Task: estimate the hybrid DFT (HSE06) result for Ga_Zr-F_O in monoclinic ZrO2 (charge +1, spin 1/2, on the O site with 3 Zr at a mean 2.09 Å, about C1 symmetry, nucleus: Zr with 7 O at 2.04 to 2.33 Å, 2.33 Å from the atom with the most spin) (remark: a lower, rearranged state exists).
Answer: ⁹¹Zr quadrupole coupling constant CQ -38.2 MHz, asymmetry parameter η 0.37, integrated spin magnetization in the atom's Voronoi volume -0.010 electrons, integrated s spin density inside the atomic PAW sphere -0.002 electrons, p-orbital spin population in the atom's PAW sphere -0.001 electrons and d-projected spin magnetization within the atom's PAW sphere -0.007 electrons

Q: What does DD-PBE0 on HSE06 geometries give for Ti on Hf's site next to Y on Hf's site in HfZrO4 in Pc (polar orthorhombic phase, Hf and Zr in alternate (001) planes, charge 0, spin 1/2, about C1 symmetry, nucleus: Zr with 7 O at 2.03 to 2.29 Å, 2.27 Å from the atom with the most spin) (remark: not checked against measurements; a lower, rearranged state exists)?
A: The ⁹¹Zr quadrupole coupling constant CQ is -35.3 MHz.

Q: What does r²SCAN on HSE06 geometries give for F on O's site next to a vacancy of O in ZrSiO4 in I41/amd (charge -2, spin 1/2, about Cs symmetry, nucleus: Zr with 7 O at 2.23 to 2.79 Å and 1 Si at 2.52 Å, with the most spin) (remark: not checked against measurements)?
A: The ⁹¹Zr quadrupole coupling constant CQ is 13.7 MHz.